Computed values

r²SCAN run on Ga2Ag3Sc4 [C2/m] finished: states at the Fermi level = 0.66 per eV per atom
r²SCAN run on AuCuRhMn [I-4m2] finished: states at the Fermi level = 0.56 per eV per atom
r²SCAN run on Sr3Ag4In4 [Immm] finished: states at the Fermi level = 0.59 per eV per atom
r²SCAN run on ZnTiHf4 [P4/mmm] finished: states at the Fermi level = 0.84 per eV per atom